Calculated properties

Crystal, Space group, Functional, Calculated band gap of a free layer [eV]
SiSe, Cmc21, rev-vdW-DF2, 0.88
Te2 Zr3, I4/mmm, optB86b-vdW, 0.00